Calculations on the (110) facet of TaOsB (tantalum osmium boride) (Pnma) with r2SCAN yield a γ_surf of 2.75 J m⁻².
Calculations on the (10-11) facet of intermetallic Y2Re3Ir (R-3m) with r2SCAN yield a γ_surf of 2.17 J m⁻².
Calculations on the (100) facet of Sc5Ge4 (scandium germanide) (Pnma) with r2SCAN yield a γ_surf of 1.37 J m⁻².
With r2SCAN, we obtain for the (001) facet of TaLaCaSrO6 (P2_1) a γ_surf of 1.18 J m⁻².
With r2SCAN+rVV10, we obtain for the (001) facet of Sr2C3 (strontium carbide) (C2/m) a γ_surf of 0.96 J m⁻².
With r2SCAN, we obtain for the (33-2) facet of intermetallic Fe8Ga (C2/m) a γ_surf of 2.46 J m⁻².
With r2SCAN, we obtain for the (101) facet of Mg2ZnN2 (magnesium zinc nitride) (Ibam) a γ_surf of 1.26 J m⁻².
With r2SCAN, we obtain for the (104) surface of TiV4MnRu2 (P4/mmm) a γ_surf of 2.72 J m⁻².